DFT results

When AgScV<sub>2</sub>O<sub>7</sub> (P2<sub>1</sub>/c) is calculated with HSE, the net magnetic moment is 0.0 μB per atom.
When FeTi<sub>5</sub>Sn<sub>2</sub>O<sub>16</sub> (Pmmm) is calculated with r2SCAN+U, the net magnetic moment is 0.0 μB per atom.
We ran r²SCAN on Ac2MgSiN4 (P3121) and found that its net magnetic moment is 0.0 μB per atom.
We ran r2SCAN+rVV10 on K<sub>5</sub>Bi<sub>4</sub>InTeS<sub>9</sub> (R3m) and found that its net magnetic moment is 0.0 μB per atom.
We ran r2SCAN+rVV10 on aluminium orthoborate (C2/c) and found that its net magnetic moment is 0.0 μB per atom.
We ran r²SCAN on Pt<sub>6</sub>Sb (P6<sub>3</sub>/m) and found that its net magnetic moment is 0.0 μB per atom.
When Y<sub>2</sub>AgGaO<sub>5</sub> (P31m) is calculated with r²SCAN, the net magnetic moment is 0.0 μB per atom.
We ran HSE06+D3 on InAlSe3 (P61) and found that its net magnetic moment is 0.0 μB per atom.
When NiAg<sub>27</sub>In<sub>4</sub> (Pm-3m) is calculated with r²SCAN, the net magnetic moment is 0.0 μB per atom.
When Ti<sub>3</sub>Pt<sub>2</sub>CuInSn<sub>2</sub> (Imm2) is calculated with r²SCAN, the net magnetic moment is 0.0 μB per atom.
We ran r²SCAN on Fe<sub>3</sub>GaSi<sub>2</sub> (P6/mmm) and found that its net magnetic moment is 0.0 μB per atom.
When tantalum tetratelluride (P4/mcc) is calculated with r2SCAN+rVV10, the net magnetic moment is 0.0 μB per atom.